Crystal	Symmetry	Theory	Result
Br2 I2 Mn1 Na2	Cmmm, no. 65	r2SCAN+U+rVV10	mean electron effective mass 1.60 m_e
Hg2 Ni1 O6 Po1	R$\bar{3}$, no. 148	r2SCAN+U	states at Fermi level with spin-orbit coupling 0.02 per eV per atom
Rh1 Ru1 Si2 Y1	I$\bar{4}$m2, no. 119	DFT-r2SCAN	shear modulus 100 GPa; Young's modulus 250 GPa; Poisson ratio 0.25; density 7.07 g/cm³; hydrostatic bulk modulus 164 GPa; universal anisotropy index 0.15
O7 Sr1 Ti2 Zn2	Imm2, no. 44	DFT-r2SCAN	quadrupole coupling size (Zn) 13.2 MHz; highest NQR line (Zn) 3.58 MHz; field gradient Vzz (Ti) -4.51 ×10²¹ V/m²; field gradient's asymmetry (Ti) 0.97; quadrupole coupling size (Ti) 26.9 MHz; highest NQR line (Ti) 5.19 MHz
Nb1 P1 V1	Pnma, no. 62	DFT-r2SCAN	quadrupole coupling size (V) 2.53 MHz; highest NQR line (V) 0.526 MHz; field gradient Vzz (P) 2.00 ×10²¹ V/m²; field gradient's asymmetry (P) 0.54
C$_{13}$H$_{10}$N$_4$O	P$\bar{1}$, no. 2	r2SCAN+rVV10 shifted to the HSE06 gap	refractive index at 589 nm (at 37° from b) 1.55; refractive index at 589 nm (at 32° from c) 1.97; refractive index at 589 nm (at 43° from a) 2.66
Bi2 Hg1 Np1 O8	Cmmm, no. 65	DFT-r2SCAN	formation energy -1.54 eV/atom
Pt4Cu7	P-1	DFT-r2SCAN	states at the Fermi level per eV per atom of its element (Pt 5d) 0.66; states at the Fermi level per eV per atom of its element (Cu 3d) 0.15